Computed values

Task: estimate the ωB97M-V//r2SCAN+rVV10 result for gaseous InFI2 (remark: only r2SCAN+rVV10 has a lab check's verdict).
Answer: dimerization energy per dimer, negative if bound -2.02 eV

Q: What does ωB97M-V//r2SCAN+rVV10 give for gaseous AlF(NMe2)2 (remark: only r2SCAN+rVV10 has a lab check's verdict)?
A: The dimerization energy per dimer, negative if bound is -2.69 eV.

Task: estimate the rev-vdW-DF2//r2SCAN+rVV10 result for gaseous GaF(C2H5)2 (remark: only r2SCAN+rVV10 has a lab check's verdict).
Answer: dimerization energy per dimer, negative if bound -1.52 eV